Computed values

| Compound | Space group | Method | Result |
|---|---|---|---|
| Zn4Ag5Ca2 | No. 71 | r2SCAN | electric field gradient (EFG) V_zz at calcium nuclei 1.89 ×10²¹ V/m²; (V_xx − V_yy)/V_zz at the Ca site 0.36; absolute value of eQV_zz/h at the calcium nucleus 1.87 MHz; highest Ca NQR frequency 0.394 MHz; electric field gradient (EFG) V_zz at zinc nuclei -4.07 ×10²¹ V/m²; (V_xx − V_yy)/V_zz at the Zn site 0.10 |
| AgK6F12 | No. 148 | r2SCAN | electric field gradient (EFG) V_zz at potassium nuclei 1.70 ×10²¹ V/m²; (V_xx − V_yy)/V_zz at the K site 0.60; absolute value of eQV_zz/h at the potassium nucleus 2.47 MHz; highest K NQR frequency 1.31 MHz; electric field gradient (EFG) V_zz at silver nuclei 0.175 ×10²¹ V/m²; (V_xx − V_yy)/V_zz at the Ag site 0.00 |
| SnBiTlTe3 | No. 11 | r²SCAN+rVV10 | electric field gradient (EFG) V_zz at tin nuclei -9.89 ×10²¹ V/m²; (V_xx − V_yy)/V_zz at the Sn site 0.86 |
| NH4NiGa2(PO4)3·2H2O | No. 15 | r²SCAN+U | electric field gradient (EFG) V_zz at nitrogen nuclei -0.98 ×10²¹ V/m²; (V_xx − V_yy)/V_zz at the N site 0.83; absolute value of eQV_zz/h at the nitrogen nucleus 0.485 MHz; highest N NQR frequency 0.465 MHz; electric field gradient (EFG) V_zz at nickel nuclei 0.49 ×10²¹ V/m²; (V_xx − V_yy)/V_zz at the Ni site 0.75 |
| NbZrTe3 | No. 12 | r²SCAN+rVV10 | electric field gradient (EFG) V_zz at zirconium nuclei 5.63 ×10²¹ V/m²; (V_xx − V_yy)/V_zz at the Zr site 0.69; absolute value of eQV_zz/h at the zirconium nucleus 24.0 MHz; highest Zr NQR frequency 6.67 MHz; electric field gradient (EFG) V_zz at niobium nuclei -5.64 ×10²¹ V/m²; (V_xx − V_yy)/V_zz at the Nb site 0.67 |
| double perovskite ReMnSr2O6 | - | r²SCAN+U | electric field gradient (EFG) V_zz at strontium nuclei -3.98 ×10²¹ V/m²; (V_xx − V_yy)/V_zz at the Sr site 0.78; absolute value of eQV_zz/h at the strontium nucleus 29.3 MHz; highest Sr NQR frequency 4.64 MHz; electric field gradient (EFG) V_zz at manganese nuclei 1.83 ×10²¹ V/m²; (V_xx − V_yy)/V_zz at the Mn site 0.16 |
| PuTl2I2Br4 | No. 12 | r²SCAN+U | electric field gradient (EFG) V_zz at bromine nuclei 7.35 ×10²¹ V/m²; (V_xx − V_yy)/V_zz at the Br site 0.12; absolute value of eQV_zz/h at the bromine nucleus 54.9 MHz; highest Br NQR frequency 27.5 MHz |
| AlVO4 (aluminum orthovanadate) | No. 12 | r2SCAN | electric field gradient (EFG) V_zz at aluminum nuclei -1.80 ×10²¹ V/m²; (V_xx − V_yy)/V_zz at the Al site 0.70; absolute value of eQV_zz/h at the aluminum nucleus 6.37 MHz; highest Al NQR frequency 1.77 MHz; electric field gradient (EFG) V_zz at vanadium nuclei 2.39 ×10²¹ V/m²; (V_xx − V_yy)/V_zz at the V site 0.52 |
| ScCuSrSe3 | No. 63 | r2SCAN | electric field gradient (EFG) V_zz at strontium nuclei 1.54 ×10²¹ V/m²; (V_xx − V_yy)/V_zz at the Sr site 0.59; absolute value of eQV_zz/h at the strontium nucleus 11.3 MHz; highest Sr NQR frequency 1.83 MHz; electric field gradient (EFG) V_zz at copper nuclei 0.73 ×10²¹ V/m²; (V_xx − V_yy)/V_zz at the Cu site 0.55 |
| TlFr2Cl3 | No. 167 | r²SCAN+rVV10 | electric field gradient (EFG) V_zz at francium nuclei -5.25 ×10²¹ V/m²; (V_xx − V_yy)/V_zz at the Fr site 0.00; electric field gradient (EFG) V_zz at thallium nuclei -4.31 ×10²¹ V/m²; (V_xx − V_yy)/V_zz at the Tl site 0.00; electric field gradient (EFG) V_zz at chlorine nuclei 3.17 ×10²¹ V/m²; (V_xx − V_yy)/V_zz at the Cl site 0.31 |
| LaSi3N5 | P212121 | r2SCAN | electric field gradient (EFG) V_zz at lanthanum nuclei 17.6 ×10²¹ V/m²; (V_xx − V_yy)/V_zz at the La site 0.39; absolute value of eQV_zz/h at the lanthanum nucleus 87.5 MHz; highest La NQR frequency 18.5 MHz |
| Pd4TiZr2Sb4 | No. 121 | r2SCAN | electric field gradient (EFG) V_zz at zirconium nuclei -1.45 ×10²¹ V/m²; (V_xx − V_yy)/V_zz at the Zr site 0.00; absolute value of eQV_zz/h at the zirconium nucleus 6.15 MHz; highest Zr NQR frequency 1.85 MHz; electric field gradient (EFG) V_zz at titanium nuclei -0.65 ×10²¹ V/m²; (V_xx − V_yy)/V_zz at the Ti site 0.00 |